Calculated properties

According to PBE+U, Ni2Sn3O8 [C2] has a net magnetic moment μ of 0.00 μB per atom. At the PBEsol level, a 2D sheet of ordered W$_{0.25}$Mo$_{0.75}$S$_{2}$ (+4.5% uniaxial strain along a shortest lattice vector) shows an ionization energy of 5.87 eV.